DFT results

Compound	System	Method	Zr-Cl distance at the transition state (a bond that the reaction forms) [Å]	O-H distance at the transition state (a bond that the reaction forms) [Å]	Scissile Cl–H bond length in the transition structure [Å]
α-cristobalite SiO₂(101) at a single-silanol coverage of 4.9 groups/nm²	etch step (*O)3ZrF + HCl(g) → (*O)2ZrClF···*OH (HCl adding across the Zr-O back bond; Zr in place of the reacting Si atom), simulation cell of 1.63 nm²	r2SCAN+rVV10	2.80	1.49	1.39